Computed values

Calculations on LaSiO (R-3m) with DFT (PBEsol) yield a theoretical minimum direct energy gap of 0.798 eV.
With HSE06 hybrid DFT, we obtain for CsRb3Pd2H8 (P-4) an average electron effective mass of 0.97 m_0.
With DFT (PBEsol), we obtain for Co6In5Al (Cmmm) (remark: without LO-TO splitting) a highest optical phonon frequency at Γ of 287 cm-1.
Calculations on Mg2CdZn2Se5 (I-4m2) (+3.6% uniaxial strain along [100]) with r2SCANh yield a theoretical minimum direct energy gap of 2.539 eV.
Calculations on GaAlN2 (C2/m) with DFT (PBEsol) (remark: without LO-TO splitting) yield a highest optical phonon frequency at Γ of 687 cm-1.
With DFT (PBEsol), we obtain for In3AlSb2As2 (P3m1) a C44 of 19.55 GPa, a ν (Hill average) of 0.300, an empirically predicted hardness H_V of 3.542 GPa, a polycrystalline longitudinal sound velocity of 3.938 km s⁻¹, an isotropic aggregate V_S of 2.104 km s⁻¹ and a Debye temperature from elastic constants of 225.3 K.
With rSCAN, we obtain for CdPb4Se5 (I4/mmm) a volume of 28.2 Å³/atom.
With DFT (PBEsol), we obtain for wurtzite-kesterite Ag2ZnSiS4 (P = 6 GPa) a volume of 18.8 Å³/atom.
Calculations on LaYFe2CGe2 (Cm) (+1% uniaxial strain along [100], other dimensions held) with r2SCAN meta-GGA yield a N(E) within ~0.2 eV of E_F of 0.505 states/eV per atom, a strain energy per atom of 1.160 meV atom⁻¹ and a uniaxial tensile stress (negative in compression) of 2.253 GPa.
Calculations on C6Cl2N4S2 (P2_1/c) with r2SCAN+D3(BJ)-ATM yield an average electron effective mass of 1.93 m_0.
Calculations on Mg2CuScSe4 (I-4) (P = 6 GPa) with GLLB-SC (remark: doubtful) yield an average electron effective mass of 0.86 m_0.
With PET-OMat-S+D3(BJ) (machine-learned potential), we obtain for C8H10 (Pbca) (remark: without LO-TO splitting) a highest optical phonon frequency at Γ of 3360 cm-1.
Calculations on PdFe (Pm-3m) (with the lattice vectors of CoFe) with optB86b-vdW (remark: without LO-TO splitting) yield a highest optical phonon frequency at Γ of 274 cm-1.
Calculations on TaIrCo4 (F-43m) (-1.5% biaxial strain parallel to (001)) with DFT-LDA yield a N(E) within ~0.2 eV of E_F of 1.738 states/eV per atom, a spin polarization around the Fermi energy of -47.18 % and a maximum atom-resolved spin moment of 0.742 μ_B.
Calculations on Sr2AuBiO6 (C2/m) with SCAN yield a harmonic average of the effective mass of holes over crystal directions of 2.859 m_0.
With r2SCAN meta-GGA, we obtain for TaCrIr6 (P4/mmm) a N(E) within ~0.2 eV of E_F of 0.616 states/eV per atom, a spin polarization around the Fermi energy of 35.15 %, a maximum atom-resolved spin moment of 2.477 μ_B and an orbital part of the moment on the most strongly magnetic element of 0.027 μ_B.
With MACE-MPA-0 (machine-learned potential), we obtain for MnAu14Sn (P4/mmm) a lowest zone-center optical phonon frequency (negative if imaginary) of 38.75 cm-1.
With r2SCAN meta-GGA, we obtain for AlGaSnBi2 (P4_2/mmc) a theoretical VBM–CBM gap of 0.00 eV.
Calculations on RuCo4Cu3 (Pmmm) with MACE-MPA-0 (machine-learned potential) (remark: without LO-TO splitting) yield a highest optical phonon frequency at Γ of 239 cm-1.
With r2SCAN meta-GGA, we obtain for B2 VRu (initial structure: CsCl type) a N(E) within ~0.2 eV of E_F of 1.568 states/eV per atom, an average electron speed at the Fermi level of 3.179 10⁵ m/s, a G_VRH of 86.77 GPa, a Young's modulus (Voigt–Reuss–Hill average) of 235.4 GPa, a C11 of 361.8 GPa and a C12 of 228.2 GPa.
With DFT-LDA, we obtain for Mg3ZnSeTe3 (P3m1) a harmonic average of the effective mass of holes over crystal directions of 0.335 m_0.
With PBEsol+DMFT, we obtain for SnNi2AuIn2 (Cmmm) a largest screened d-shell local moment in the paramagnetic phase of 0.063 μ_B, a largest instantaneous d-electron local moment of 0.961 μ_B and an effective mass enhancement of 1.199.
Calculations on Ti3Pt2Ni (P21/m) with r2SCAN meta-GGA (remark: doubtful: it relaxed to a cell whose proportions differ from the given one's by over 8%) yield a volume of 15.2 Å³/atom.
Calculations on CsNa2TaSe3O (Cm) with HSE06 hybrid DFT yield a theoretical minimum direct energy gap of 3.417 eV and a harmonic average of the effective mass of holes over crystal directions of 1.135 m_0.